LAK on r2SCAN geometries predicts that a Ga atom (bonded to 4 O; to 5 O without the defect; 2.51 Å from the defect) at interstitial H (charge -1; as a hydroxyl; nearest metals Ga at 2.5 Å, In at 2.6 Å, Ga at 2.7 Å, In at 2.7 Å and In at 3.5 Å) in a-InGaO (In:Ga = 1:2) (remark: such values missed their lab check; a learned potential made the glass; metals trap two of the electrons, and in HSE06 such forms are almost never as stable as charge +1; includes a lasting rearrangement of the glass) has a ⁷¹Ga QCC (C_Q) of 25.6 MHz.

LAK on r2SCAN geometries gives a Ga atom (bonded to 4 O; 2.84 Å from the defect) at an O vacancy (charge +2; the missing O was bonded to 1 In, 2 Ga and 1 Zn; nearest metals Ga at 2.4 Å, Zn at 2.5 Å, In at 2.5 Å, Ga at 2.8 Å and Ga at 3.6 Å) in a-InGaZnO (In:Ga:Zn = 1:2:1) (remark: such values missed their lab check; a learned potential made the glass) a ⁷¹Ga QCC (C_Q) of 17.1 MHz.

r2SCAN with semicore states predicts that a Ga atom (bonded to 5 O at 1.85 to 2.28 Å) in a-InGaZnO (In:Ga:Zn = 2:1:1) (quenched sample no. 4, free of defects) (remark: such values missed their lab check; a learned potential made the glass) has a ⁷¹Ga QCC (C_Q) of 25.7 MHz.

r²SCAN gives a Ga atom (bonded to 4 O; 3.96 Å from the defect) at interstitial H (charge -1; as H on metal; nearest metals In at 1.8 Å, In at 2.8 Å, Ga at 3.0 Å, Zn at 3.2 Å and In at 3.3 Å) in reduced-density amorphous InGaZnO$_{4}$ (ρ = 5.24 g cm⁻³) (remark: such values missed their lab check; a learned potential made the glass; usually not the lowest form at this charge; includes a lasting rearrangement of the glass; the sign means little, as η is near 1) a ⁷¹Ga QCC (C_Q) of -19.1 MHz and a quadrupolar asymmetry parameter η$_{Q}$ of 0.91.

HSE06 on r2SCAN geometries gives a Ga atom (bonded to 4 O; 2.50 Å from the defect) at interstitial H (charge -1; as a hydroxyl; nearest metals Ga at 2.5 Å, In at 2.5 Å, Ga at 2.6 Å, Ga at 3.0 Å and Ga at 3.0 Å) in a-InGaZnO (In:Ga:Zn = 2:3:1) (remark: such values missed their lab check; a learned potential made the glass; it may ionize in a larger cell; metals trap two of the electrons, and in HSE06 such forms are almost never as stable as charge +1) a ⁷¹Ga QCC (C_Q) of 22.7 MHz.

r²SCAN predicts that a Ga atom (bonded to 4 O; 2.77 Å from the defect) at interstitial H (charge +1; as a hydroxyl; nearest metals Ga at 2.5 Å, Ga at 2.7 Å, In at 2.7 Å, In at 2.7 Å and Ga at 2.8 Å) in a-InGaO (In:Ga = 1:1) (remark: such values missed their lab check; a learned potential made the glass) has a ⁷¹Ga QCC (C_Q) of -11.1 MHz and a quadrupolar asymmetry parameter η$_{Q}$ of 0.73.

LAK on r2SCAN geometries gives a Ga atom (bonded to 6 O; 3.47 Å from the defect) at an O vacancy holding one H (charge -1; as H on metal; the missing O was bonded to 3 Ga; nearest metals Ga at 1.3 Å, Ga at 1.6 Å, Ga at 2.6 Å, Ga at 3.5 Å and Ga at 3.5 Å) in Ga$_{2}$O$_{3}$ in the amorphous phase (remark: such values missed their lab check; a learned potential made the glass; metals trap two of the electrons, and in HSE06 such forms are almost never as stable as charge +1) a ⁷¹Ga QCC (C_Q) of -7.6 MHz.

HSE06 on r2SCAN geometries predicts that a Ga atom (bonded to 4 O and 1 H; to 4 O without the defect; 2.03 Å from the defect) at an O vacancy holding one H (charge +1; as H on metal; the missing O was bonded to 2 Ga and 1 Zn; nearest metals Zn at 1.9 Å, Ga at 2.1 Å, Ga at 2.2 Å, Ga at 3.2 Å and Zn at 3.2 Å) in a-GaZnO (Ga:Zn = 1:1) (remark: such values missed their lab check; a learned potential made the glass) has a ⁷¹Ga QCC (C_Q) of 22.1 MHz.

r2SCAN with semicore states gives a Ga atom (bonded to 4 O at 1.80 to 1.91 Å) in a-InGaZnO (In:Ga:Zn = 1:1:2) (quenched sample no. 4, free of defects) (remark: such values missed their lab check; a learned potential made the glass) a ⁷¹Ga QCC (C_Q) of 19.8 MHz.

HSE06 on r2SCAN geometries predicts that a Ga atom (bonded to 4 O at 1.82 to 1.90 Å) (the higher in coupling of 2 such) in amorphous In-Ga-Zn oxide (In:Ga:Zn = 2:2:1) (defect-free, quenched sample 4) (remark: such values missed their lab check; a learned potential made the glass) has a ⁷¹Ga QCC (C_Q) of 17.1 MHz.

r²SCAN predicts that a Ga atom (neighbours O at 1.83, 1.83 and 1.87 Å; H at 1.61 Å; nearest metal Zn at 2.89 Å; 1.61 Å from the defect) at interstitial H (charge -1; as H on metal; nearest metals Ga at 1.6 Å, Zn at 2.0 Å, Zn at 2.8 Å, Zn at 2.9 Å and Zn at 3.1 Å) in a-GaZnO (Ga:Zn = 1:5) (remark: such values missed their lab check; a learned potential made the glass; usually not the lowest form at this charge; includes a lasting rearrangement of the glass) has a ⁷¹Ga QCC (C_Q) of 11.4 MHz and a quadrupolar asymmetry parameter η$_{Q}$ of 0.55.

r2SCAN with semicore states predicts that a Ga atom (bonded to 5 O at 1.90 to 1.98 Å) in amorphous In-Ga oxide (In:Ga = 1:5) (defect-free, quenched sample 1) (remark: such values missed their lab check; a learned potential made the glass) has a ⁷¹Ga QCC (C_Q) of 14.7 MHz.

LAK on r2SCAN geometries gives a Ga atom (bonded to 5 O; 3.59 Å from the defect) at an O vacancy (charge 0; the missing O was bonded to 2 In and 1 Ga; nearest metals Ga at 1.4 Å, In at 1.8 Å, In at 2.3 Å, Zn at 2.7 Å and Zn at 3.4 Å) in amorphous In-Ga-Zn oxide (In:Ga:Zn = 4:2:3) (remark: such values missed their lab check; a learned potential made the glass) a ⁷¹Ga QCC (C_Q) of 8.9 MHz.

r²SCAN predicts that a Ga atom (bonded to 5 O; 3.74 Å from the defect) at an O vacancy (charge +2; the missing O was bonded to 2 In, 1 Ga and 1 Zn; nearest metals In at 2.1 Å, Ga at 2.2 Å, Zn at 2.5 Å, Zn at 3.6 Å and In at 3.6 Å) in amorphous In-Ga-Zn oxide (In:Ga:Zn = 1:3:2) (remark: such values missed their lab check; a learned potential made the glass; the sign means little, as η is near 1) has a ⁷¹Ga QCC (C_Q) of -16.1 MHz and a quadrupolar asymmetry parameter η$_{Q}$ of 0.97.

HSE06 on r2SCAN geometries gives a Ga atom (bonded to 5 O; 3.56 Å from the defect) at interstitial H (charge +1; as a hydroxyl; nearest metals Ga at 2.3 Å, Zn at 2.5 Å, Ga at 2.5 Å, Ga at 2.5 Å and Zn at 2.8 Å) in a-InGaZnO (In:Ga:Zn = 1:4:1) (remark: such values missed their lab check; a learned potential made the glass) a ⁷¹Ga QCC (C_Q) of -14.4 MHz.

r²SCAN gives a Ga atom (bonded to 4 O; 3.65 Å from the defect) at an O vacancy (charge +2; the missing O was bonded to 2 In and 1 Zn; nearest metals Zn at 2.1 Å, In at 2.4 Å, In at 2.4 Å, Zn at 3.0 Å and In at 3.3 Å) in amorphous In-Ga-Zn oxide (In:Ga:Zn = 5:1:6) (remark: such values missed their lab check; a learned potential made the glass; includes a lasting rearrangement of the glass) a ⁷¹Ga QCC (C_Q) of -17.9 MHz and a quadrupolar asymmetry parameter η$_{Q}$ of 0.56.

LAK on r2SCAN geometries predicts that a Ga atom (with a share of the trapped electrons; neighbours O at 1.82, 1.90 and 1.91 Å; nearest metal Ga at 2.35 Å; 6.42 Å from the defect) at interstitial H (charge -1; as a hydroxyl; nearest metals Zn at 2.3 Å, Zn at 2.4 Å, Ga at 2.4 Å, Zn at 2.7 Å and Zn at 2.9 Å) in a-InGaZnO (In:Ga:Zn = 1:3:6) (remark: such values missed their lab check; a learned potential made the glass; metals trap two of the electrons, and in HSE06 such forms are almost never as stable as charge +1) has a ⁷¹Ga QCC (C_Q) of -24.5 MHz and a quadrupolar asymmetry parameter η$_{Q}$ of 0.51.

r²SCAN predicts that a Ga atom (neighbours O at 1.83, 1.84 and 1.85 Å; H at 1.60 Å; nearest metal Ga at 3.10 Å; 1.6 Å from the defect) at an O vacancy holding two H (charge +2; as one H on metal and a hydroxyl; the missing O was bonded to 2 In and 1 Ga; nearest metals Ga at 1.8 Å, In at 2.2 Å, In at 2.4 Å, Ga at 3.4 Å and Zn at 3.5 Å) in a-InGaZnO (In:Ga:Zn = 3:1:2) (remark: such values missed their lab check; a learned potential made the glass) has a ⁷¹Ga QCC (C_Q) of 6.4 MHz and a quadrupolar asymmetry parameter η$_{Q}$ of 0.70.